{"compound": "α-quartz silicon(IV) oxide", "space_group": "P3₂21", "system": "Fe at the Si position, M_tot = 4 μ_B at q = 0, M_tot = 5 μ_B at q = -1, metastable state at q = -1", "method": "DD-r2SCAN", "remark": "such values missed their lab check", "relaxation energy (charge 0, from the geometry of charge -1) [eV]": 1.07, "Huang Rhys factor (charge 0, from the geometry of charge -1)": 27, "effective phonon energy (charge 0, along the 0/-1 configuration coordinate) [meV]": 31, "relaxation energy (charge -1, from the geometry of charge 0) [eV]": 1.39, "Huang Rhys factor (charge -1, from the geometry of charge 0)": 33, "effective phonon energy (charge -1, along the 0/-1 configuration coordinate) [meV]": 35}
{"compound": "gas-phase dissociative ionization e⁻ + GeMeBr3 → GeBr3⁺ + CH3 + 2 e⁻", "method": "B2GP-PLYP-D3(BJ)//ωB97X-D3(BJ)", "remark": "not checked against measurements", "thermochemical threshold energy at 0 K [eV]": 11.21}
{"compound": "a-InGaZnO (In:Ga:Zn = 3:1:2)", "system": "H atom (neighbours Ga at 1.71 Å (which has 5 O), In at 2.18 Å (3 O); nearest O at 2.56 and 2.67 Å) at an O vacancy holding two H (charge 0; as two H on metals; the missing O was bonded to 2 In and 1 Ga; nearest metals In at 1.8 Å, Ga at 2.1 Å, In at 2.4 Å, Ga at 3.1 Å and Zn at 3.4 Å)", "method": "LAK on r2SCAN geometries", "remark": "such values missed their lab check, which had only other elements; a learned potential made the glass; includes a lasting rearrangement of the glass", "quadrupole coupling C_Q of ²H [MHz]": 0.057, "field-gradient asymmetry η": 0.21}
{"compound": "the aqueous reaction CH3C(O)OOH + SiH2(OH)(AsH2) → CH3COOH + SiH2(OH)(OAsH2)", "system": "undissociated molecules at 1 mol/L in pure water, no explicit solvent", "method": "PBE0-D3(BJ)/SMD//B3LYP-D4", "remark": "checked against only a few measurements", "Gibbs energy of reaction at 25 °C [kJ/mol]": -367.6}
{"compound": "monoclinic tungstia", "space_group": "P2₁/c", "system": "Ta at the W position", "method": "DD-RSH-CAM", "remark": "spin-orbit coupling matters here, and is left out; less sure for a partly filled d or f shell; the carriers may be the host's own; a charge may not be stable; this method missed its lab check", "transition level above valence band (+3/+2) [eV]": 0.94, "transition level below conduction band (+3/+2) [eV]": 2.95}
{"compound": "cubic indium monoarsenide", "space_group": "F4̄3m", "system": "substitutional Ti solute on the In site at a coherent (111) twin boundary, rotational twin, charge state +1", "method": "r²SCAN", "Bader charge of Ti (on the site nearest the fault plane) [e]": 1.55, "distance from Ti to its nearest atom (on the site nearest the fault plane) [Å]": 2.489, "Bader charge of Ti (far from the fault) [e]": 1.55, "distance from Ti to its nearest atom (far from the fault) [Å]": 2.496}
{"compound": "amorphous Si₂N₂O substrate exposing 1.7 NH₂, 3.4 OH and 3.4 NH sites per square nanometer", "system": "reaction N-H* + PH3 → N-PH2* + H2, in-plane cell area 1.18 nm²", "method": "r2SCAN+rVV10", "remark": "not checked against measurements; its edge-sharing tetrahedra may be unusually reactive; one patch of a glass that a learned potential made; the slab has a lower form", "reaction energy (from the separated reactants to the adsorbed products) [eV]": 0.23, "reaction energy (from the separated reactants to the separated products) [eV]": 0.30, "desorption energy of the gaseous product [eV]": 0.07}
{"compound": "a-InGaZnO (In:Ga:Zn = 10:1:1)", "system": "O atom (bonded to 3 In at 2.12 to 2.15 Å), quenched, defect-free, sample ID 4", "method": "r²SCAN", "remark": "such values missed their lab check; a learned potential made the glass", "quadrupole coupling C_Q of ¹⁷O [MHz]": 5.20, "field-gradient asymmetry η": 0.01}
{"compound": "the gas-phase dissociative electron attachment e⁻ + SnMe3(OPh) → SnMe3 + OPh⁻", "method": "ωB97M-V//ωB97X-D3(BJ)", "remark": "not checked against measurements", "thermochemical threshold energy at 0 K [eV]": 0.75}
{"compound": "isolated Au adatom on Pt(111)", "method": "r2SCAN+rVV10", "remark": "the program warned about an electronic state", "distance to the nearest Pt atom (at its lowest site) [Å]": 2.65, "height above the clean surface's outermost atom (at its lowest site) [Å]": 2.03, "Bader charge (at its lowest site) [e]": 0.02, "magnitude of its Hirshfeld spin moment (at its lowest site) [μB]": 0.00, "energy in the hcp hollow less that in the fcc hollow [eV]": 0.139}
{"compound": "Zr(CH3)2 adsorbed on Si-terminated ZrSi2(021) (axes c < a < b)", "method": "rev-vdW-DF2", "remark": "this method missed its lab check", "formation energy (against Zr(s), CH4(g) and H2(g)) [eV]": 0.05}
{"compound": "bare, unpassivated (110) RuAl", "system": "surface Al atom (bonded to 6 Ru and 4 Al, and to Ru of the adsorbate; level with the adsorbate-free surface's top heavy atom; one of 2 alike) beside reacted (benzene)(1,3-cyclohexadiene)ruthenium (split into C12H13Ru (on Al and Ru) and H (on Ru)), areal coverage of 1.00 per square nanometer", "method": "r2SCAN+rVV10", "remark": "other products may be lower", "shortest bond length Al-Ru [Å]": 2.53, "longest bond length Al-Ru [Å]": 2.68, "shortest bond length Al-Al [Å]": 2.90, "longest bond length Al-Al [Å]": 2.97, "bond length Al-Ru (to the adsorbate) [Å]": 2.56}